Crystal; Space group; System; Theory; Remark; Result; experiment
Al2PAs; R3m; -; r2SCAN meta-GGA; -; "unit-cell parameter a 3.941 Å; unit-cell parameter c 77.24 Å"; -
Li4Ba2SrCaBi4; C2/m; -; DFT-LDA; -; elastic-constant Debye temperature TD 231.2 K; -
Zr4V8W4C5N3; Fmm2; -; r2SCAN+SOC; doubtful: it includes the strain energy of another functional's geometry; alloy formation enthalpy from the Pmma parent compounds ZrV2WN2 and ZrV2WC2 18.83 meV per atom; -
TaCu2Zn3; P4/mmm; neutral copper-on-tantalum antisite defect, periodic cell with 24 atoms; DFT (PBEsol); -; average DOS within approximately ±0.4 eV of the Fermi level 0.373 states/eV per atom; -
Ru3Co5; Cmm2; neutral cobalt vacancy defect (next to 8 Co and 4 Ru), supercell of 32 atoms, under ruthenium-rich conditions; r2SCAN meta-GGA; -; formation energy 2.09 eV; -
Sc2Ti2Ni8AlGa3; Cm; -; DFT (PBEsol); -; formation energy -0.57 eV/atom; -
YMn2Si2; I4/mmm; -; HSE06 hybrid DFT; -; "average DOS within approximately ±0.4 eV of the Fermi level 0.364 states/eV per atom; spin polarization ratio near the Fermi energy -8.00 %; largest single-site spin moment (m_max) 3.458 μ_B"; ordered moment 2.4 μB (for Mn)
WMoS2Se2; C2/m; -; r2SCAN+D3(BJ); doubtful; electron effective mass 0.70 m_e; -
TaW6; -; (10-10)-cut slab, parent-cubic {541} orientation, thickness of about 10 Å, with replacement of the outermost tungsten by rhenium; optB88-vdW; -; average DOS within approximately ±0.2 eV of the Fermi level 0.667 states/eV per atom; -
dihafnium silicide; I4/mcm; -; WC; -; average DOS within approximately ±0.4 eV of the Fermi level 0.470 states/eV per atom; -
YHf2Rh3; P4/mmm; neutral yttrium vacancy defect, vs. pure elements, 24 atoms/cell; DFT (PBEsol); -; formation energy 2.58 eV; -
6H-perovskite Ba3LaRu2O9; -; neutral ruthenium-on-barium antisite defect (9-fold site), periodic cell with 30 atoms; r2SCAN+D3(BJ); -; "cell spin magnetic moment 8 μ_B; largest single-site spin moment (m_max) 1.564 μ_B"; -